First-principles data

compound	space group	theory	result
KBa4Ti5O14F	P4/mmm	r2SCAN + spin-orbit coupling	spin splitting ΔE_VB 0.00 meV; valence-band spin-splitting strength α_v 0.00 eV Å; spin splitting Δ_CB 0.00 meV; spin-splitting parameter α of the conduction band 0.00 eV Å
Rb2Ti(BO3)2	R-3m	r2SCAN + spin-orbit coupling	spin splitting ΔE_VB 0.00 meV; valence-band spin-splitting strength α_v 0.00 eV Å; spin splitting Δ_CB 0.00 meV; spin-splitting parameter α of the conduction band 0.00 eV Å
C4H12Cl4S2Sn	P21/c	r2SCAN + spin-orbit coupling	spin splitting ΔE_VB 0.00 meV; valence-band spin-splitting strength α_v 0.00 eV Å; spin splitting Δ_CB 0.00 meV; spin-splitting parameter α of the conduction band 0.00 eV Å
Sr2ZnP2	Cmc21	r2SCAN + spin-orbit coupling	spin splitting ΔE_VB 0.00 meV; spin splitting Δ_CB 0.00 meV
tricalcium diborate	Pnnm	r2SCAN + spin-orbit coupling	spin splitting ΔE_VB 0.00 meV; valence-band spin-splitting strength α_v 0.00 eV Å; spin splitting Δ_CB 0.00 meV; spin-splitting parameter α of the conduction band 0.00 eV Å
K2Sn(NH2)6	R-3	r2SCAN + spin-orbit coupling	spin splitting ΔE_VB 0.00 meV; valence-band spin-splitting strength α_v 0.00 eV Å; spin splitting Δ_CB 0.00 meV; spin-splitting parameter α of the conduction band 0.00 eV Å
CaAl2Te4	P4/nbm	r2SCAN + spin-orbit coupling	spin splitting ΔE_VB 0.00 meV; valence-band spin-splitting strength α_v 0.00 eV Å; spin splitting Δ_CB 0.00 meV; spin-splitting parameter α of the conduction band 0.00 eV Å
RbBaCl3	R3c	r2SCAN + spin-orbit coupling	spin splitting ΔE_VB 0.00 meV; spin splitting Δ_CB 0.00 meV